First-principles data

Formula  Case  Theory  Remark  Peak energy of the O K-edge absorption (5th of 5 peaks) [eV]
a-InGaZnO$_4$ (cooling rate 270 K/ps)  O atom (neighbours Ga at 1.86 Å (which has 4 O), In at 2.15 Å (6 O), In at 2.35 Å (6 O), In at 2.45 Å (6 O)), defect-free, melt-quenched sample 1, broadened by 1 eV, energy scale aligned to the experimental peak of ZnO  r2SCAN with a full core hole  such values missed their lab check; a learned potential made the glass  546.5